DFT results

Q: What does DFT (LDA) give for the (100) facet of LaSnO in P4/nmm (8.1 Å slab)?
A: The work function is 2.3 eV.

Q: What does r2SCAN+D3(BJ)-ATM+SOC give for the (001) facet of Au3Ag2Zn2 in C2/m (18.9 Å slab)?
A: The work function is 4.7 eV.

Task: estimate the GAM result for the (110) facet of Mg3ScNi4 in P4/mmm (10.9 Å slab).
Answer: work function 3.8 eV

Task: estimate the hybrid DFT (HSE06) result for the (100) surface of V4Rh5 in I4/mmm (8.0 Å film).
Answer: work function 4.2 eV

Task: estimate the DFT (LDA) result for a slab model of the (110) surface of SrSc4Zn5 (roughly 7 angstroms thick, using the ordered phase's crystallographic axes).
Answer: work function 2.9 eV

Task: estimate the r2SCAN+SOC result for the (311) facet of fcc Pt (7.1 Å slab).
Answer: work function 5.6 eV
In experiments on Pt (fcc (A1), Fm-3m), the work function is 5.3 eV (thermionic).

Q: What does DFT (r2SCAN) give for the (100) facet of MnAu3 in I4/mmm (6.0 Å slab)?
A: The work function is 4.8 eV.

Q: What does v2-sregTM give for the (11-20) facet of ScAuSi in P-6m2 (4.2 Å slab)?
A: The work function is 4.4 eV.

Task: estimate the DFT-PBEsol result for a slab model of the (11-20) surface of Ba2Pt (≈9-Å-thick layer).
Answer: work function 2.3 eV

Q: What does DFT (LDA) give for a slab model of the (10-10) surface of SnAs (around 10 angstroms thick, outermost arsenic swapped out for gold)?
A: The work function is 4.6 eV.

Task: estimate the AM05 result for the (100) facet of CaCu2Al2 in P4/nmm (4.1 Å slab).
Answer: work function 3.2 eV

Task: estimate the DFT (r2SCAN) result for the (11-20) facet of AuGa in P6_3/mmc (3.8 Å slab) (remark: doubtful).
Answer: work function 4.8 eV

Task: estimate the r2SCAN+D4 result for the (001) facet of In2BiTe in Cmcm (9.2 Å slab).
Answer: work function 4.3 eV

Task: estimate the optB86b-vdW result for the (110) facet of MgRuNiGa in F-43m (6.3 Å slab).
Answer: work function 4.5 eV

Task: estimate the DFT-PBEsol result for a slab model of the (110) surface of BaSr2Zn (roughly 8 angstroms thick, using the ordered phase's crystallographic axes, outermost barium atoms replaced by potassium).
Answer: work function 2.5 eV

Q: What does hybrid DFT (HSE06) give for the (100) facet of CaCu9Cd2 in P4/mbm (8.3 Å slab)?
A: The work function is 4.3 eV.

Task: estimate the DFT-PBEsol result for a neutral Se vacancy (next to 1 Ti and 2 Zr) in a sheet of ZrTi2Se6 (27-atom cell).
Answer: work function 5.1 eV

Q: What does r2SCAN+SOC give for the (110) surface of Mg5PdCu4 in P4/mmm (6.6 Å film)?
A: The work function is 4.0 eV.

Q: What does hybrid DFT (HSE06) give for the (001) facet of HfNbSn in I4/mmm (22.7 Å slab)?
A: The work function is 3.8 eV.

Task: estimate the HISS result for the (110) facet of TaMoNiAl in F-43m (8.7 Å slab).
Answer: work function 4.5 eV

Task: estimate the DFT (LDA) result for the (100) facet of IrAsTe in Pmn2_1 (17.7 Å slab).
Answer: work function 5.1 eV

Q: What does r2SCAN+rVV10 give for the (100) facet of TaW in P-1 (10.5 Å slab)?
A: The work function is 4.0 eV.

Task: estimate the DFT-PBEsol result for the (010) facet of InSbTe4 in C2/m (8.6 Å slab).
Answer: work function 4.9 eV

Q: What does DFT-PBEsol give for the (100) facet of AgSn in I4/m (15.9 Å slab)?
A: The work function is 4.3 eV.